YZrPt$_{2}$ in Pmn2$_{1}$ by r2SCAN => cell volume per atom 20.6 Å³ per atom
Cu$_{2}$GaTe$_{2}$I in I$\bar{4}$m2 by r²SCANh => calculated bandgap energy 1.00 eV
lanthanum fluoride in P6$_{3}$/mmc by diffusion Monte Carlo on cohesion (with LDA's fixed nodes, against r²SCAN+rVV10) => change in cohesive energy on going from DFT to diffusion QMC 0.05 eV atom⁻¹
lithium orthotitanate in Cmcm by r2SCAN => mass density 2.61 g/cc, ΔE vs. competing phases -5 meV atom⁻¹, cohesive energy 5.07 eV atom⁻¹
LuPdZn in P$\bar{6}$2m by PBE => ΔH$_{f}$ -0.73 eV atom⁻¹
sodium hexafluoroantimonate in Fm$\bar{3}$m by HSE06 => calculated bandgap energy 7.78 eV
Cr$_{3}$RhN in Pm$\bar{3}$m by r2SCAN => total magnetic moment per atom 0.00 μ_B/atom
KZn4TlSb4 (potassium zinc thallium antimonide) in I222 by r2SCAN => total magnetic moment per atom 0.00 μ_B/atom
Cs2HfF6 in Fm-3m by r2SCAN => mass density 4.74 g/cc, ΔE vs. competing phases 32 meV atom⁻¹, cohesive energy 5.13 eV atom⁻¹
AgScSe$_{2}$ in R$\bar{3}$m by r2SCAN => cell volume per atom 26.4 Å³ per atom
Li$_{5}$Tc$_{3}$O$_{13}$ in P2$_{1}$ by r2SCAN => ΔH$_{f}$ -1.78 eV atom⁻¹
mercury tetrafluoride in P2$_{1}$/c by optB86b-vdW => mass density 6.37 g/cc